{"compound": "monoclinic zirconium oxide", "space_group": "P2_1/c", "system": "Tc_Zr center, total magnetic moment 3 μB for q = 0 and 2 μB for q = -1", "method": "DD-r2SCAN", "(0/-1) acceptor level above the valence band [eV]": 4.36, "(0/-1) acceptor level below the conduction band [eV]": 1.65}
{"compound": "bare wurtzite ZnO(10-10)", "system": "ligand transfer O* + SOF2 → O-SOF* + F*, which hands F to a top Zn atom (originally bonded to 3 O), 1.34 nm² cell", "method": "RPBE//r2SCAN+rVV10", "remark": "not checked against measurements", "ΔE_ads before reaction (negative if bound) [eV]": -0.15, "reaction energy ΔEr from the isolated reactants to the product [eV]": -1.24}
{"compound": "unfunctionalized RuAl(110)", "system": "ordered monolayer of the phosphonic acid C2H7O3P (R-PO(OH)2 → RPO3H* + ½ H2, R = ethyl), packing density 3.99 molecules/nm², 1 per supercell", "method": "rev-vdW-DF2", "remark": "this kind of calculation missed its lab check; r2SCAN+rVV10's magnetism here may be an artefact", "height of the monolayer's topmost atom above that of the uncoated surface, excluding hydrogen atoms [Å]": 4.4}
{"compound": "*SiF2CH3 → *SiFCH3 + *F on Mo5Si3(110) (Si-terminated)", "method": "rev-vdW-DF2", "remark": "not checked against measurements", "reaction energy E_rxn, non-interacting separate adsorbates [eV]": 0.13}
{"compound": "am-In2O3", "system": "O atom (of a hydroxyl; neighbours In at 2.10 Å (which has 6 O), In at 2.27 Å (6 O), In at 2.48 Å (7 O); H at 0.973 Å; 0.97 Å from the defect) at interstitial H (charge +1; as a hydroxyl; nearest metals In at 2.4 Å, In at 2.4 Å, In at 2.5 Å, In at 2.7 Å and In at 3.5 Å)", "method": "r2SCAN", "remark": "not checked against measurements; a learned potential made the glass; the structure isn't a minimum in HSE06; without the cell's charged background, about 0.2 eV higher per unit of positive charge; with the core hole its sign may differ", "O 1s XPS binding energy shift (initial-state approximation) referenced to the mean of all O sites in the defect-free film [eV]": 1.14, "defect-induced initial-state shift in the O 1s binding energy of the same atom [eV]": 1.56}
{"compound": "amorphous HfO2 with 6.7 OH per nm²", "system": "band of the O-H stretch of weakly hydrogen-bonded OH bonded to two Hf (the higher in wavenumber of 2 such; 2 modes per cell) at the reacting site before the step O-H* + O-HfCl3* → (O)2HfCl2* + HCl (earlier: HfCl4 binds at O-H and loses Cl as HCl), 1.2 nm² cell", "method": "PBEsol", "remark": "not checked against measurements; one small patch, and a learned potential made the glass", "surface-normal component of the infrared intensity per cell [km/mol]": 49}
{"compound": "niobium trialuminide (NbAl3)", "space_group": "I4/mmm", "system": "Mo diffusion by exchange with a vacancy, begun from Mo on an Al site and an Al vacancy, lowest pair configuration with Mo relocated to an Nb site", "method": "r2SCAN", "Bader charge on Mo at the saddle point [e]": -0.85, "μ(Mo) at the transition state [μ_B]": 0, "relaxation volume at the saddle point [Å³]": 0.5, "shortest Mo–Al separation in the transition-state geometry [Å]": 2.71, "shortest Mo–Nb separation in the transition-state geometry [Å]": 2.75}
{"compound": "initially bare Al(100), after adsorbing 6.3 I per nm²", "system": "1.27 nm² cell", "method": "r2SCAN+rVV10", "remark": "a rebuilt layer, which a real surface needn't reach; from a provisional projection", "⟨ICOHP⟩ of intact Al–Al back bonds prior to surface modification (lifted surface Al bearing 1 added I) [eV]": -2.58, "average ICOHP per intact back bond to Al on the modified surface (raised surface Al coordinated by 1 added I) [eV]": -2.47}
{"compound": "the aqueous half-reaction [TiOCl3(H2O)2]⁻ + e⁻ ⇌ [TiCl3(OH)2(H2O)]²⁻", "method": "r2SCAN-D4/SMD//B3LYP-D4 with no outer waters and a literature proton hydration energy", "remark": "the same calculation in ωB97M-V/SMD missed its lab check; the method's mean absolute error on like measurements is 0.26 V", "standard reduction potential vs. SHE [V]": -1.18}
{"compound": "freestanding (110)-oriented rutile TiO2 (P42/mnm) film 6 cation layers thick", "system": "bare 2×1 supercell of 38 Å² with 1 Ge substituting for Ti, dopants at mid-film", "method": "r2SCAN+rVV10", "remark": "not checked against measurements", "average ECN of Ge": 5.9, "average bond length d_avg at the Ge site [Å]": 1.908, "average Bader charge of Ge [e]": 2.55, "avg. bond-vector change (far from dopants) [Å]": 0.00}
{"compound": "amorphous ZrSiO4", "system": "one Ar atom, at one cell's lowest site, centred 2.78 Å from the nearest atom of the undisturbed glass, closest contact Ar to O 2.94 Å", "method": "PBE0-D3(BJ) on r2SCAN+rVV10 geometries", "remark": "not checked against measurements; a learned potential made the glass", "solution energy (relative to the free gas, negative if bound) [eV]": -0.03}
{"compound": "Al-substituting P at the [001] symmetric tilt Σ5 (210) grain boundary in CsCl-type NiAl", "system": "area per solute atom of 0.73 nm²", "method": "RPBE", "remark": "not checked against measurements", "segregation energy at the most stable site, relative to a substitutional site in bulk NiAl (negative = favorable segregation) [eV]": -0.95}
{"compound": "amorphous In-Ga oxide (In:Ga = 1:2)", "system": "O atom (bonded to 2 In and 1 Ga; 2.70 Å from the defect) at interstitial H (charge -1; as a hydroxyl; nearest metals Ga at 2.4 Å, Ga at 2.5 Å, Ga at 2.7 Å, Ga at 2.8 Å and In at 3.2 Å)", "method": "r2SCAN", "remark": "such values missed their lab check; a learned potential made the glass; it may ionize in a larger cell; metals trap two of the electrons, and in HSE06 such forms are almost never as stable as charge +1", "¹⁷O quadrupole coupling constant (C_Q) [MHz]": 4.57, "ηQ": 0.86}
{"compound": "short-circuited Mo(110)/HfO2(001)/Mo(110) capacitor with a polar Pca2_1 film", "system": "8 cation planes thick, bcc Mo strained to fit the film, abrupt single-domain model, polarization counted from cubic fluorite, with 1/2 O added for each outermost cation at its top interface, polarized toward the top interface", "method": "TASK on r2SCAN+rVV10 geometries", "remark": "not checked against measurements", "change in the top electron barrier on going from the stoichiometric to the off-stoichiometric interface [eV]": -0.78}
{"compound": "wurtzite aluminum nitride", "system": "B_Al–Ca_Al complex, charge 0, spin 1/2, about Cs symmetry, nucleus: Al with 4 N at 1.82 to 1.91 Å, 1.91 Å from the atom with the most spin, mean of 2 alike", "method": "DD-PBE0 on HSE06 geometries", "remark": "the isotropic part lacks core polarization", "isotropic component of the aluminum-27 hyperfine interaction [MHz]": -25.9, "²⁷Al dipolar hyperfine coupling b (A∥ = a_iso + 2b) [MHz]": 1.27}
{"compound": "atomic I on Me-amd-precovered (3.1 nm⁻²) Ru(0001)", "system": "1.59 nm² cell, Me-amd: N,N'-dimethylacetamidinate", "method": "RPBE//rev-vdW-DF2", "remark": "the same calculation in rev-vdW-DF2 missed its lab check on clean surfaces; the clean surface's cell may differ in width", "adsorption energy penalty vs. the clean surface (positive = weaker binding) [eV]": 0.91}